{"formula": "monoclinic HfO2", "xc": "PBE", "enthalpy of formation [eV/atom]": -3.48, "experiment": "formation enthalpy = -1113 kJ/mol (monoclinic, 298 K)"}
{"formula": "Cd3Se4", "sg": "C2/m, #12", "xc": "r2SCAN", "remark": "doubtful: it includes the strain energy of another functional's geometry", "enthalpy of formation [eV/atom]": -0.53}
{"formula": "Ti2TaNb2N5", "sg": "C2/m, #12", "xc": "PBEsol", "enthalpy of formation [eV/atom]": -1.51}
{"formula": "MnZn2O3", "sg": "Cm, #8", "xc": "LDA", "enthalpy of formation [eV/atom]": -1.63}
{"formula": "ordered AlAs0.75Sb0.25", "sg": "Cm, #8", "xc": "MACE-MPA-0 (machine-learned potential)", "enthalpy of formation [eV/atom]": -0.38}
{"formula": "ordered In0.5Ga0.5S", "sg": "P-3m1, #164", "xc": "PET-OMAD-S+D3(BJ) (machine-learned potential)", "enthalpy of formation [eV/atom]": -0.63}
{"formula": "CaTa2Pb2", "sg": "P4/nmm, #129", "xc": "revPBE", "remark": "doubtful: it includes the strain energy of another functional's geometry", "enthalpy of formation [eV/atom]": 0.75}
{"formula": "Pb3S2Se", "sg": "P31m, #157", "xc": "r2SCAN", "remark": "doubtful: it includes the strain energy of another functional's geometry", "enthalpy of formation [eV/atom]": -0.56}
{"formula": "BaSrTi2O6", "sg": "Fm-3m, #225", "xc": "MACE-MPA-0 (machine-learned potential)", "enthalpy of formation [eV/atom]": -3.25}
{"formula": "LiInTe2", "sg": "R3m, #160", "xc": "r2SCAN", "enthalpy of formation [eV/atom]": -0.72}
{"formula": "Ga3As2Sb", "sg": "P3m1", "xc": "PBEsol", "enthalpy of formation [eV/atom]": -0.22}
{"formula": "GeBiSbSe4", "sg": "I-4m2, #119", "xc": "PBEsol", "enthalpy of formation [eV/atom]": -0.20}
{"formula": "Ti3SnS8", "case": "2D form", "xc": "r2SCAN", "enthalpy of formation [eV/atom]": -1.20}
{"formula": "GeSi2C2Sn", "sg": "Imm2, #44", "xc": "PBE", "enthalpy of formation [eV/atom]": 0.25}
{"formula": "Cd2Ge2S3Te", "sg": "Pmmm, #47", "xc": "LDA", "remark": "doubtful: it includes the strain energy of another functional's geometry", "enthalpy of formation [eV/atom]": -0.33}
{"formula": "TiV2RuO6", "sg": "R3, #146", "xc": "r2SCAN+rVV10", "remark": "doubtful: it includes the strain energy of another functional's geometry", "enthalpy of formation [eV/atom]": -2.50}